First-principles data

Q: What does r2SCAN+rVV10//rev-vdW-DF2 give for P2/Rh(111) (remark: the same calculation in rev-vdW-DF2 missed its lab check; a pose with a barely broken bond is lower; some starts fell apart, so it may be short-lived; the slab's lower magnetic state isn't used)?
A: The ΔEf [PH3(g)/H2(g) reference] is -3.81 eV.

Q: What does rev-vdW-DF2 give for SiHN(CH3)2* on tetragonal MoSi2(110) (Mo/Si termination) (remark: this method missed its lab check)?
A: The formation energy w.r.t. CH4(g) + NH3(g) + SiH4(g) + H2(g) is 0.21 eV.

Task: estimate the rev-vdW-DF2 result for cyclo[C(CH(CH2)2)CHCC(CH3)(O)CHCH] adsorbed on Ru(10-15) (remark: this method missed its lab check).
Answer: formation energy relative to CH4(g), H2O(g) and H2(g) 7.73 eV

Q: What does rev-vdW-DF2 give for SiF2I adsorption on Ru/Si-terminated CsCl-type RuSi(110) (remark: this method missed its lab check)?
A: The formation energy w.r.t. HF(g) + SiH4(g) + HI(g) + H2(g) is -4.92 eV.

Q: What does RPBE//rev-vdW-DF2 give for SiH3SiH2 on Cp-covered NiSi(111) (mixed Ni/Si termination, initially 1.9 Cp ligands per nm²) (supercell area of 1.54 nm²) (remark: the same calculation in rev-vdW-DF2 missed its lab check on clean surfaces)?
A: The ΔEf [SiH4(g)/H2(g) reference] is -0.38 eV.

Q: What does HSE06 give for Cl occupying the oxygen site in a-Ga2O3 (O site originally coordinated by three Ga at 1.86, 1.86 and 1.89 Å, Fermi level at the CBM, relative to ½Cl2 and ½O2) (remark: a learned potential made the glass; not checked against measurements; one site in one model; may include the glass's own relaxation; includes a lasting rearrangement of the glass)?
A: The charged-state formation energy (q = +1) is 3.68 eV and the charged-state formation energy (q = -1) is 3.77 eV.

Task: estimate the rev-vdW-DF2 result for Ti(N(CH3)2)Cl2 adsorbed on a (100)-oriented TiN substrate with a mixed N/Ti terminating layer (remark: this method missed its lab check).
Answer: formation energy relative to Ti(s), CH4(g), NH3(g), HCl(g) and H2(g) -3.50 eV

Task: estimate the r2SCAN result for interstitial O in amorphous InGaZnO4 (at a site where it rests at charge 0 as a peroxide ion, with O bonded to In at 2.24 Å, In at 2.25 Å, In at 2.30 Å, and O bonded to Ga at 2.09 Å, Ga at 2.32 Å, Fermi level at the conduction band minimum, against ½O2) (remark: a learned potential made the glass; not checked against measurements, and a related check on crystals missed; a single hole may be bound too weakly; one site in one model).
Answer: charged-state formation energy (q = -1) 0.10 eV

Q: What does HSE06 give for N on O's site in amorphous Ga-Zn oxide (Ga:Zn = 5:1) (at an O site originally bonded to Ga at 1.83 Å, Ga at 1.84 Å, Ga at 1.92 Å, Fermi level at the conduction band minimum, against ½N2 and ½O2) (remark: a learned potential made the glass; not checked against measurements, and a related check on crystals missed; one site in one model)?
A: The charged-state formation energy (q = +1) is 6.78 eV and the charged-state formation energy (q = -1) is 2.77 eV.

Q: What does rev-vdW-DF2 give for adsorbed H atom on CH2CHCH2-precovered Ir(111), CH2CHCH2 precoverage 2.9 × 10¹⁴ cm⁻² (supercell area of 1.03 nm²) (remark: this method missed its lab check on clean surfaces)?
A: The formation energy relative to H2(g) is -0.52 eV and the adsorption energy difference from the bare surface (positive if weaker) is -0.02 eV.

Task: estimate the HSE06 result for N on O's site in amorphous In-Ga-Zn oxide (In:Ga:Zn = 2:3:1) (at an O site originally bonded to Ga at 1.84 Å, Ga at 1.85 Å, In at 2.16 Å, Fermi level at the conduction band minimum, against ½N2 and ½O2) (remark: a learned potential made the glass; not checked against measurements, and a related check on crystals missed; a single hole may be bound too weakly; one site in one model).
Answer: charged-state formation energy (q = 0) 4.63 eV

Task: estimate the rev-vdW-DF2 result for CH3O adsorbed on the (110) face of molybdenum already covered with 2.3 cyclopentadienyl ligands per square nanometer (supercell area of 1.75 nm²) (remark: this method missed its lab check on clean surfaces).
Answer: formation energy relative to CH4(g), H2O(g) and H2(g) -0.40 eV

Q: What does HISS give for extra H atom at an interstitial site near the amorphous HfO2/amorphous In3GaZn2O8 interface (depth 0.2 Å from interface 1 into amorphous HfO2, bonded to 1 O (charge +1), to 1 In + 1 Zn (charge -1), EF at VBM(a-In3GaZn2O8), relative to gas-phase H2 molecules) (remark: one site in one model; not checked against measurements)?
A: The ΔHf (q = +1) is -3.38 eV and the ΔHf (q = -1) is 3.52 eV.

Task: estimate the optB88-vdW//rev-vdW-DF2 result for CH3N(CH2)CH2CH(CH3)O adsorbed on Ni-terminated δ-Ni2Si(100) (axes b < a < c) (remark: the same calculation in rev-vdW-DF2 missed its lab check).
Answer: formation energy w.r.t. CH4(g) + NH3(g) + H2O(g) + H2(g) 3.18 eV

Q: What does HSE06 give for one N atom replacing one O atom in amorphous In-Ga-Zn oxide (In:Ga:Zn atomic ratio 1:3:2) (O site with bonds to Ga (1.86, 1.89 Å) and In (2.19 Å) before defect formation, εF at the CBM, μ = ½E(N2) and ½E(O2)) (remark: a learned potential made the glass; not checked against measurements, and a related check on crystals missed; one site in one model)?
A: The charged-state formation energy (q = -1) is 3.38 eV.

Task: estimate the optB88-vdW//rev-vdW-DF2 result for CH3CC on Al/Ni-terminated NiAl(110) with 12.8 preadsorbed Al atoms/nm² (supercell area of 0.94 nm²) (remark: the same calculation in rev-vdW-DF2 missed its lab check on clean surfaces).
Answer: ΔEf [CH4(g)/H2(g) reference] 3.74 eV and adsorption energy difference from the bare surface (positive if weaker) 0.24 eV